DFT results

GGA-PBEsol gives Al2InNSb2 (No. 8) a formation energy of -0.22 eV atom⁻¹.
PET-OMat-S (machine-learned potential) predicts that Zn3BeTe3S (No. 8) has a formation energy of -0.52 eV atom⁻¹.
r²SCAN gives AgSbS3 (Cmcm) a volume per atom of 22.3 A^3/atom.
GGA-PBEsol gives L12 Ni3Ge (No. 221) (+1.6% axial strain along [111] at fixed cross-section) a lowest optical-branch frequency at the BZ center (negative for an imaginary mode) of 158.8 1/cm.
r²SCAN+rVV10 gives Sc4SeS3Cl4 (No. 42) a formation energy of -2.35 eV atom⁻¹.
PBEsol+D3 gives SnCsCl2Br (No. 8) a polycrystalline transverse sound velocity of 1.467 km/s and a Debye characteristic temperature from elastic data of 151.8 K.
LDA predicts that GaBNAs (P-6m2) (-3% biaxial strain in the (0001) plane, other dimensions held) has a calculated minimum direct band gap of 0.342 eV.
AM05 predicts that wurtzite-stannite CZSiS has a calculated bandgap energy of 1.64 eV. As measured, it has an optical gap of 3.25 eV (orthorhombic wurtz-stannite, optical band edge).
LDA predicts that CsClI6 (No. 166) has a calculated bandgap energy of 0.21 eV.
PET-MAD-S 1.6 (machine-learned potential) gives PtPdMg2H8 (No. 12) a lowest optical-branch frequency at the BZ center (negative for an imaginary mode) of 68.21 1/cm.
rev-vdW-DF2 gives AgNb2 (No. 129) a density of states within about 0.4 eV of the Fermi energy of 0.875 states/eV per atom.
PET-OMAD-S (machine-learned potential) gives AlZr2Ag (No. 123) a formation energy of -0.29 eV atom⁻¹.
PET-OMat-S (machine-learned potential) predicts that Au2Nb3 (No. 139) (+3% [100] uniaxial strain) (remark: without LO-TO splitting) has a highest-frequency Γ mode without LO–TO splitting of 231 1/cm.
GGA-PBEsol predicts that RhMo2Nb3 (No. 123) has a stiffness matrix element C33 of 401.1 GPa, a stiffness matrix element C44 of 50.33 GPa, an orientationally averaged unscreened plasma frequency of 4.412 eV, an in-plane Drude plasma frequency of 4.693 eV, a c-axis Drude plasma frequency of 3.789 eV and a directionally averaged resistivity–mean free path product of 12.87 10⁻¹⁶ Ω m².
HSE gives Cu3V (No. 123) a calculated bandgap energy of 0.00 eV.
PET-OMAD-S (machine-learned potential) predicts that rock salt baria (No. 225) has a bulk elastic modulus of 73 GPa. Experimentally, BaO (Fm-3m) has a bulk modulus of 68.5 GPa.